Crystal; Space group; System; Functional; Remark; Result
Mo3Sb7; Im-3m; As substituting for Sb (4-fold site), 7.14% As; DFT (PBE); doubtful; DOS within ~0.4 eV of EF 0.723 states/eV per atom
Ta2W2CN3; Fmm2; -; rSCAN; -; DOS within ~0.4 eV of EF 0.219 states/eV per atom
TiSnS3Te; P3m1; antimony-on-tellurium substitution, 1 in 4; DFT (LDA); -; DOS within ~0.4 eV of EF 0.291 states/eV per atom
SrAl4; I4/mmm; neutral nitrogen interstitial, 25-atom cell; WC; -; DOS within ~0.4 eV of EF 0.267 states/eV per atom
NbMo2ReS8; Pmm2; -; r2SCAN+D3(BJ); -; DOS within ~0.4 eV of EF 0.359 states/eV per atom
Pt2Ni2SiGe3; Pm; neutral missing platinum atom (next to 4 Ge, 4 Ni and 2 Si), 32-atom cell; r2SCAN+rVV10; -; DOS within ~0.4 eV of EF 0.311 states/eV per atom
ScAl2As3; P-6m2; -; DFT (PBE); -; DOS within ~0.4 eV of EF 0.271 states/eV per atom
CoNiCu; I4mm; neutral missing cobalt atom, 27-atom cell; SCAN; -; "DOS within ~0.4 eV of EF 0.802 states/eV per atom; spin polarization P close to the Fermi level -59.47 %; total magnetization of the cell 20.77 μ_B; largest atomic spin magnetic moment 1.981 μ_B"